Computed values

compound	symmetry	system	method	remark	relative energy taking the R3 atomic ordering with 46% unlike-species pairs as zero [meV per atom]
HfMg2GeO6	No. 146	R3 order with 54% unlike pairs	AM05	doubtful: it includes the strain energy of another functional's geometry	20.57